DFT (PBEsol) run on Ag at the coincidence heterointerface of Ir(111) on Si-terminated 3C-SiC(111), 0.77 nm² of interface per solute atom, surface cell ratio 4:3, relative rotation 30°, residual SiC strain 1.9% / 1.9% (remark: the same calculation in r2SCAN missed its lab check; an idealized interface, with no sites tried inside the SiC; the conductor would break within itself first; includes a transfer of charge that parted faces wouldn't have) finished: change in ideal work of separation per segregant atom, Rice-Wang thermodynamic model, segregant on the SiC fracture surface (negative if embrittling) = -0.78 eV